Computed values

r2SCAN meta-GGA gives rhombohedral Ba3Sc4O9 (No. 148) (remark: without LO-TO splitting) a highest zone-center phonon frequency of 725 cm-1.
rVV10 predicts that 1T-TaSe2 (No. 164) (remark: without LO-TO splitting) has a highest zone-center phonon frequency of 251 cm-1.
CHGNet 0.3.0 (machine-learned potential) gives CuSnF6 (P-1) (-4.5% uniaxial strain along [010], other dimensions held) (remark: without LO-TO splitting) a highest zone-center phonon frequency of 538 cm-1.
r2SCAN meta-GGA predicts that Fe3Al2Sn (P-3m1) (remark: doubtful; without LO-TO splitting) has a highest zone-center phonon frequency of 303 cm-1.
EAM (force field) gives tetragonal TiAu4 (No. 87) (+2.4% biaxial strain in the (110) plane, other dimensions held) (remark: without LO-TO splitting) a highest zone-center phonon frequency of 169 cm-1.
optB88-vdW predicts that HOF (P212121) (remark: without LO-TO splitting) has a highest zone-center phonon frequency of 2988 cm-1.
rVV10 gives monoclinic SnSTe (No. 12) (-1.6% biaxial strain in the (100) plane) (remark: without LO-TO splitting) a highest zone-center phonon frequency of 265 cm-1.
r2SCAN meta-GGA predicts that CuAu-ordered GaAlN2 (P-4m2) (+1.12% shear strain between [100] and [001]) (remark: without LO-TO splitting) has a highest zone-center phonon frequency of 709 cm-1.
SevenNet-l3i5 (machine-learned potential) gives tetragonal ZrZnGe2 (No. 129) (remark: without LO-TO splitting) a highest zone-center phonon frequency of 231 cm-1.
DFT (PBEsol) gives orthorhombic Al3Ni2 (No. 71) (remark: without LO-TO splitting) a highest zone-center phonon frequency of 367 cm-1.
DFT (PBEsol) gives monoclinic Cu4Zr2Se3S3 (No. 8) (-1.5% biaxial strain in the (001) plane) (remark: without LO-TO splitting) a highest zone-center phonon frequency of 360 cm-1.
DFT (PBEsol) predicts that Rb2TaSCl5 (I4mm) (remark: without LO-TO splitting) has a highest zone-center phonon frequency of 463 cm-1.
r2SCAN+D3(BJ) predicts that monoclinic As2Se3 (No. 12) (remark: without LO-TO splitting) has a highest zone-center phonon frequency of 252 cm-1.
PET-MAD-S 1.6 (machine-learned potential) gives orthorhombic ScGe (No. 63) (remark: without LO-TO splitting) a highest zone-center phonon frequency of 262 cm-1.
r2SCAN meta-GGA gives rhombohedral CsRb2PF6 (No. 146) (remark: without LO-TO splitting) a highest zone-center phonon frequency of 681 cm-1.
vdW-DF3-opt2 gives tetragonal TlF (No. 129) (at 1.5 GPa) (remark: without LO-TO splitting) a highest zone-center phonon frequency of 212 cm-1.
MACE-MPA-0 (machine-learned potential) predicts that Cu3Zn5 (Cmmm) (remark: without LO-TO splitting) has a highest zone-center phonon frequency of 185 cm-1.
HISS+SOC gives hexagonal SrLiSb (No. 187) (on the lattice of SrLiBi) (remark: without LO-TO splitting) a highest zone-center phonon frequency of 356 cm-1.
MACE-MPA-0 (machine-learned potential) predicts that rhombohedral ScAgSSe (No. 166) (remark: without LO-TO splitting) has a highest zone-center phonon frequency of 278 cm-1.
PET-MAD-S 1.6 (machine-learned potential) predicts that TiRu2P2 (I4/mmm) (remark: without LO-TO splitting) has a highest zone-center phonon frequency of 587 cm-1.
optB88-vdW predicts that cubic TiPt2Al (No. 225) (remark: without LO-TO splitting) has a highest zone-center phonon frequency of 257 cm-1.
PET-OMat-S+D3(BJ) (machine-learned potential) gives trigonal RbK5P2 (No. 156) (remark: without LO-TO splitting) a highest zone-center phonon frequency of 171 cm-1.
DFT (PBEsol) gives monoclinic ZnAgGaTe3 (No. 8) (remark: without LO-TO splitting) a highest zone-center phonon frequency of 215 cm-1.
MACE-MPA-0 (machine-learned potential) gives rhombohedral Sn2Pb3Se2Te3 (No. 160) (-1.6% uniaxial strain along [1-100]) (remark: without LO-TO splitting) a highest zone-center phonon frequency of 152 cm-1.